GGA-PBEsol run on CuGe2Mg2Ni, slab cut parallel to the (010) plane, ~12 Å thick ({001} of the parent tetragonal lattice) finished: workfunction = 3.75 eV
GGA-PBEsol run on CGaTi2 (R-3m), neutral C-on-Ga antisite defect, 64 atoms per supercell, pure elements as reference finished: defect formation energy = 3.72 eV